Calculated properties

We ran r2SCAN+rVV10 on Ag2BaS3SiTe (space group P1) and found that its electron density of states mass is 0.68 m_e, its effective density of conduction states at 300 K is 1.4e+19 per cm³, its distance to the next conduction band is 1.21 eV, its hole mass is 0.45 m_e, its hole density of states mass is 0.48 m_e and its effective density of valence states at 300 K is 8.3e+18 per cm³.